| compound | symmetry | functional | remark | electron effective mass m* [mₑ] |
|---|---|---|---|---|
| BaCaScNbO6 | F-43m | DFT-LDA | - | 0.58 |
| triclinic FrRuCl₂F₄ | P1̄ | DFT (PBEsol) | not the ground state; doubtful | 1.84 |
| monoclinic MgNa₂SnSSe₃ | Cm | DFT (PBEsol) | - | 0.24 |
| monoclinic Rb₂Li₂ThO₄ | C2/m | DFT-LDA | - | 0.46 |
| YLiSSe | Cmm2 | DFT (PBEsol) | - | 0.46 |
| tetragonal AgHg₂ScSe₄ | I4̄2m | DFT (PBEsol) | - | 0.16 |
| rhombohedral ordered In₀.₄Al₀.₆P₀.₄As₀.₆ | R3m | DFT-LDA | - | 0.35 |
| trigonal BaCa₂Br₆ | P3̄1m | TPSS | - | 0.36 |